{"formula": "gaseous TiI", "case": "name: titanium monoiodide", "xc": "B2GP-PLYP-D3(BJ)//ωB97X-D3(BJ)", "remark": "the doublet is spin-contaminated, so the true gap may differ much", "electronic energy of the doublet relative to the quartet [eV]": 0.40}
{"formula": "clean W(110)", "case": "reaction Mo(cht)(CO)3 → C10H7MoO3* + H* (by C-H scission; Mo(cht)(CO)3 = tricarbonyl(cycloheptatriene)molybdenum) at a full inhibitor layer of (dimethylamino)trimethylsilane (bound by SiMe3(NMe2) → SiC5H14N* + ½ H2; 2.0 per nm²), less one molecule per cell,, 1.48 nm² cell, gas at 10 Pa", "xc": "transition-state theory on optB88-vdW//r2SCAN+rVV10", "remark": "not checked against measurements; an unconfirmed saddle; assumes that the H is carried off; other bonds change too; with estimated vibrations", "log10 of the net rate per site in s⁻¹, ignoring competing reactions (150 °C)": 2.8, "log10 of the net rate per site in s⁻¹, ignoring competing reactions (250 °C)": 4.0, "log10 of the net rate per site in s⁻¹, ignoring competing reactions (350 °C)": 4.1}
{"formula": "orthorhombic LiLaGe2", "sg": "Pnma", "case": "r2SCAN structure, axes b < a < c", "xc": "LAK", "ballistic conductance per area (across the (111) plane) [×10¹⁵ S/m²]": 0.187}
{"formula": "Si(100)-(2×1) passivated with one H per dimer atom (two per dimer)", "case": "etch step (*Si)2(*SiH)SnF + HF(g) + H2O(g) → (*Si)(*SiH)SnF2 + *SiH + H2O(g) (HF breaking the Sn-Si back bond, with H2O as the proton's relay; Sn in place of the reacting Si atom), 1.18 nm² cell", "xc": "rev-vdW-DF2//r2SCAN+rVV10", "remark": "not checked against measurements", "co-adsorption energy of both molecules before reaction (negative if bound) [eV]": -1.05, "reaction energy (from the separated reactants to the separated products) [eV]": -0.05, "reaction energy (from the separated reactants to the adsorbed products, before desorption) [eV]": -0.52, "desorption energy of the gaseous product [eV]": 0.48}
{"formula": "the CsCl-type IrAl(110) / Si-terminated fluorite NiSi2(111) junction", "case": "listed from the bottom up, strained by up to 1.6%, each crystal's close-packed rows turned from the last one's by 9°", "xc": "LAK + Landauer transport", "remark": "the same calculation in r2SCAN missed its lab check on sharp joins of pure metals; an idealized interface", "specific resistance [fΩ m²]": 7.39, "mean electron reflection probability (incident from the lower IrAl) [%]": 65.3, "mean electron reflection probability (incident from the upper NiSi2) [%]": 81.7, "Landauer conductance per area [×10¹⁵ S/m²]": 0.09939}
{"formula": "gas-phase addition pathway from WOCl4 + SiH4 to W(SiH3)(OH)Cl4", "xc": "transition-state theory with Eckart tunneling on PBE0-D3(BJ)//ωB97X-D3(BJ)", "remark": "not checked against measurements; may be far slower at low pressure", "log10 of the rate constant in cm³ molecule⁻¹ s⁻¹ (100 °C, high-pressure limit)": -38.5, "log10 of the rate constant in cm³ molecule⁻¹ s⁻¹ (200 °C, high-pressure limit)": -33.3, "log10 of the rate constant in cm³ molecule⁻¹ s⁻¹ (300 °C, high-pressure limit)": -29.8, "log10 of the rate constant in cm³ molecule⁻¹ s⁻¹ (400 °C, high-pressure limit)": -27.2}
{"formula": "α-quartz silicon dioxide", "case": "lead substituting for silicon (Pb_Si), charge +1, spin 1/2, about C1 symmetry, nucleus: O with 1 Si at 1.70 Å and 1 Pb at 2.21 Å, with the most spin", "xc": "HSE", "remark": "HSE06, which gave the structure, may spread the hole too far", "isotropic ¹⁷O hyperfine coupling a [MHz]": -46.2, "axial ¹⁷O hyperfine coupling b (A∥ = a + 2b) [MHz]": -125, "quadrupole coupling eQVzz/h of ¹⁷O [MHz]": -12.8, "field-gradient asymmetry η": 0.55, "net spin on the atom (in its Voronoi cell) [electrons]": 0.843, "net s spin on the atom (in its PAW sphere) [electrons]": 0.012}
{"formula": "Rh(CH2CHCH2)(CH2CHCH)* dissociation into Rh(CH2CHCH2)* and CH2CHCH* on Rh(111)", "xc": "optB88-vdW//rev-vdW-DF2", "remark": "this method puts whole depositions too far uphill", "reaction energy (each species adsorbed separately) [eV]": 0.40}